{"formula": "Al4N3P", "sg": "P3m1", "xc": "GGA-PBEsol", "E_f [eV per atom]": -1.0}
{"formula": "A15 Ti3Pt", "xc": "r²SCAN", "E_f [eV per atom]": -0.7}
{"formula": "Br6 Ti1 Tl2", "sg": "C2/m, No. 12", "xc": "PET-MAD-S 1.6 (machine-learned potential)", "E_f [eV per atom]": -1.4}
{"formula": "Be1 Hg2 S1 Te2", "sg": "P6_3mc, No. 186", "xc": "PET-OMat-S+D3(BJ) (machine-learned potential)", "E_f [eV per atom]": -0.2}
{"formula": "Mg2LaNbO6", "sg": "R3", "xc": "r²SCAN", "E_f [eV per atom]": -3.1}
{"formula": "TaCu2Al", "sg": "P4/mmm", "xc": "SevenNet-l3i5 (machine-learned potential)", "E_f [eV per atom]": -0.1}
{"formula": "Cu1 Nb3 Ru2", "sg": "P4/mmm, No. 123", "xc": "PET-MAD-S 1.6 (machine-learned potential)", "E_f [eV per atom]": -0.1}
{"formula": "Ta6CN2", "sg": "P-31m", "xc": "HSE", "E_f [eV per atom]": -0.9}
{"formula": "Ir1 Mg3 Si2 Y3", "sg": "P-62m, No. 189", "xc": "SCAN", "remark": "doubtful: it includes the strain energy of another functional's geometry", "E_f [eV per atom]": -0.7}
{"formula": "In2GaAlSb4", "sg": "Amm2", "xc": "r2SCAN+D4", "remark": "doubtful: it includes the strain energy of another functional's geometry", "E_f [eV per atom]": -0.2}
{"formula": "ZnSc2GeO6", "sg": "P-3m1", "xc": "rVV10", "E_f [eV per atom]": -2.4}
{"formula": "TaV3Sn4", "sg": "Amm2", "xc": "r²SCAN", "E_f [eV per atom]": 0.0}
{"formula": "Ag1 Ni1 Ti1", "sg": "I4mm, No. 107", "xc": "SCAN+rVV10", "E_f [eV per atom]": -0.2}
{"formula": "Al2 Ir1", "sg": "C2/m, No. 12", "xc": "r²SCAN", "E_f [eV per atom]": -0.6}
{"formula": "Ag2 Ga1 S4 Sr1", "sg": "I-42m, No. 121", "xc": "MACE-MPA-0 (machine-learned potential)", "E_f [eV per atom]": -0.8}
{"formula": "calcium selenate (CaSeO4)", "sg": "I4_1/amd, No. 141", "xc": "GGA-PBEsol", "E_f [eV per atom]": -1.7, "measured": "CaSeO4 (phase not stated): formation enthalpy -1.9171 eV/atom (298 K)"}